{"formula": "gaseous AlCl2(NHMe)", "case": "name: dichloro(methylamido)aluminium", "xc": "ωB97M-V//ωB97X-D3(BJ)", "remark": "not checked against measurements", "adiabatic ionization energy (AIE) [eV]": 8.98, "EA_ad [eV]": 0.53, "vertical photodetachment energy of the anion [eV]": 1.65}